{"compound": "additional N atom in a-Ru₇₀Ta₃₀", "system": "in one cell, at the most stable site, with nearby atoms Ta 2.05, Ta 2.09, Ru 2.10, Ta 2.13, Ru 2.14 Å away, without zero-point energy", "method": "PBEsol on rescaled r2SCAN geometries", "remark": "not checked against measurements; a learned potential made the glass", "solution energy per atom at the most stable site relative to N₂ gas [eV]": -1.32}
{"compound": "F-43m phase of BP with Ge-for-P substitution at 6.25% of the P positions (doping level 2.7×10²¹ cm⁻³)", "system": "non-SOC calculation, ordered array of neutral impurities, host at its undoped r2SCAN lattice constants", "method": "TASK on r2SCAN geometries", "remark": "not checked against measurements", "ratio of free-hole concentration to dopant concentration": 1}
{"compound": "gas-phase reaction ReF₆ + HCl → ReClF₅ + HF", "method": "ωB97M-V//ωB97X-D3(BJ)", "remark": "this method missed its lab check on transition metals' reaction enthalpies; strong spin-orbit coupling is left out", "ΔHr(T = 298 K) [kJ/mol]": 13.6, "ΔrG(100 °C, 1 bar) [kJ/mol]": 11.2, "ΔrG(200 °C, 1 bar) [kJ/mol]": 10.7, "ΔrG(300 °C, 1 bar) [kJ/mol]": 10.2, "ΔrG(400 °C, 1 bar) [kJ/mol]": 9.8}
{"compound": "AlN", "system": "N self-interstitial, total magnetic moment 2 μB for q = +1 and 1 μB for q = 0", "method": "HISS", "remark": "such values missed their lab check", "ΔE_rel at q = +1, initial geometry q = 0 [eV]": 1.44, "Huang–Rhys factor for lattice relaxation after the charge-state change 0 → +1, evaluated in charge state +1": 28, "effective phonon energy at charge +1, +1/0 configuration coordinate [meV]": 48, "ΔE_rel at q = 0, initial geometry q = +1 [eV]": 1.28, "Huang–Rhys factor for lattice relaxation after the charge-state change +1 → 0, evaluated in charge state 0": 22, "effective phonon energy at charge 0, +1/0 configuration coordinate [meV]": 55}
{"compound": "NiSi2", "space_group": "Fm-3m", "system": "Cu migration by the vacancy mechanism, on Ni's site, paired with a vacancy of Ni", "method": "optB86b-vdW on r2SCAN geometries", "remark": "the same calculation in r2SCAN missed its lab check; an upper bound", "activation energy of diffusion at a fixed vacancy concentration [eV]": 2.84}
{"compound": "Ta(110) with 3.3×10¹⁴ F/cm² on its terrace", "system": "etch step *TaF2 + *F → TaF3(g) (the Ta is an adatom, and takes F from the terrace), 1.23 nm² slab cell", "method": "rev-vdW-DF2//r2SCAN+rVV10", "remark": "not checked against measurements; a structure isn't fully relaxed", "ΔE_rxn (to separated products) [eV]": 4.09, "energy change on desorption of the gaseous product [eV]": 3.17, "product desorption energy, starting from its lowest-energy adsorption mode found [eV]": 3.49}
{"compound": "a-SiO₂, surface OH number density = 4.1 per nm²", "system": "etch step (*O)3SiF + HF(g) → (*O)2SiF2 + *OH (HF breaking the Si-O back bond), Si site, starting bonds (Å): F 1.59, O 1.60, O 1.63, O 1.63, cell 1.45 nm²", "method": "transition-state theory on ωB97M-V//r2SCAN+rVV10 with a CCSD(T) cluster correction", "remark": "r2SCAN+rVV10 missed its lab check on barriers; one patch of a glass that a learned potential made; one site of one small amorphous model; the reference surface relaxed to a lower form; the surface is metastable, as it has a lower form", "log10(k/s⁻¹) from the adsorbed state at 25 °C": -10.5, "log10(k/s⁻¹) from the adsorbed state at 250 °C": -0.6, "log10(k/s⁻¹) from the adsorbed state at 600 °C": 4.6}
{"compound": "Si-site vacancy in the interface region of SiO₂ on a 4H-SiC(112̄0) substrate", "system": "distance to interface 1: 3.8 Å, within 4H-SiC, site coordination: 4 C", "method": "hybrid DFT (HSE06)", "remark": "one site in one model; the defect moves or rebonds away from this site; this method missed its lab check", "C1̄3 isotropic hyperfine constant (A_iso) on the maximum-spin atom, charge state 0 [MHz]": 58.2}
{"compound": "bixbyite Y₂O₃", "system": "Cl-on-O substitution, charge -1, spin 1, about C1 symmetry, nucleus: Y with 5 O at 2.17 to 2.38 Å and 1 Cl at 2.64 Å, 3.96 Å from the atom with the most spin", "method": "hybrid DFT (HSE06)", "spin density integrated over the atom's Voronoi cell [electrons]": 0.247, "net s-electron spin within the atom's projector augmented-wave sphere [electrons]": 0.017, "p-projected spin magnetization within the atom's PAW sphere [electrons]": 0.033, "d-orbital spin population in the atom's PAW sphere [electrons]": 0.128, "f-orbital spin population in the atom's PAW sphere [electrons]": 0.003}
{"compound": "interstitial B at the (103)[010] symmetric tilt grain boundary in C11b MoSi2", "system": "one solute atom per 0.99 nm²", "method": "DFT (r2SCAN)", "remark": "not checked against measurements", "surface segregation energy from an interstitial site in bulk MoSi₂, solute at its most stable site on either fracture surface (negative if bound) [eV]": -2.20}
{"compound": "amorphous In-Zn oxide (In:Zn = 1:2)", "system": "Zn atom (bonded to 4 O; 3.73 Å from the defect) at an O vacancy (charge +2; the missing O was bonded to 2 In and 2 Zn; nearest metals Zn at 2.2 Å, In at 2.5 Å, Zn at 2.6 Å, In at 2.6 Å and Zn at 3.3 Å)", "method": "DFT (r2SCAN)", "remark": "such values missed their lab check; a learned potential made the glass", "nuclear quadrupole coupling constant C_Q of ⁶⁷Zn [MHz]": 12.2, "electric-field-gradient (EFG) asymmetry η": 0.27}
{"compound": "a-InGaO (In:Ga = 2:1)", "system": "O atom (bonded to 3 In and 1 Ga; to 2 In and 1 Ga without the defect; 3.97 Å from the defect) at an O vacancy (charge +2; the missing O was bonded to 3 In and 1 Ga; nearest metals In at 2.4 Å, Ga at 2.5 Å, In at 2.5 Å, In at 2.6 Å and Ga at 3.3 Å)", "method": "DFT (r2SCAN)", "remark": "such values missed their lab check; a learned potential made the glass; includes a lasting rearrangement of the glass", "nuclear quadrupole coupling constant C_Q of ¹⁷O [MHz]": -1.30, "electric-field-gradient (EFG) asymmetry η": 0.45}
{"compound": "GaN (0001) bearing three Cl atoms for each four Ga atoms of the top layer", "system": "one impact of a neutral 35 eV Ar atom, perpendicular impact 0.1 Å from the topmost atom (Cl), trajectory 0.13 Å from Cl at +2.1 Å relative to the top and 0.40 Å from Ga at the top, substrate T = 0 K, depth referenced to the highest host atom, negative values above it", "method": "r2SCAN molecular dynamics", "remark": "one trajectory, not a mean", "kinetic energy of the target slab 1 fs into the simulation [eV]": 0.00, "kinetic energy of the target slab 6 fs into the simulation [eV]": 0.00, "kinetic energy of the target slab 11 fs into the simulation [eV]": 0.01, "kinetic energy of the target slab 16.3 fs into the simulation [eV]": 0.52, "kinetic energy of the target slab 21.5 fs into the simulation [eV]": 6.93, "kinetic energy of the target slab 26.1 fs into the simulation [eV]": 16.83}
{"compound": "InAlP₂:Si (P-4m2, [Si] = 3.4×10²⁰ cm⁻³, 3.12% of Al sites)", "system": "ordered alloy supercell, periodic charge-neutral doping, pristine r2SCAN lattice constants, SOC not included", "method": "LAK on r2SCAN geometries", "remark": "not checked against measurements", "conduction valley energy at k = 0.21·Z (from Γ) relative to the CBM in the undoped host [eV]": 0.137, "doped-minus-undoped energy of the conduction valley at 0.21 of the way from Γ to Z relative to the conduction band edge [eV]": -0.052, "R-valley energy referenced to the CBM in the undoped host [eV]": 0.323, "doped-minus-undoped energy of the conduction valley at R relative to the conduction band edge [eV]": -0.007}
{"compound": "the reaction SiHCl3* → SiHCl2* + Cl* on Si-terminated IrSi(011) (axes b < a < c) precovered with 7.6 Si per nm²", "system": "1.57 nm² cell", "method": "harmonic transition-state theory on RPBE//rev-vdW-DF2", "remark": "the saddle is mainly another motion than the bond's breaking", "log10 of the reactive sticking coefficient at 300 °C": -11.1}
{"compound": "single Pt adatom on 1L-MoTe₂", "method": "rev-vdW-DF2", "remark": "the same calculation in r2SCAN+rVV10 missed its lab check on barriers", "minimum activation energy for surface diffusion by hopping [eV]": 0.600}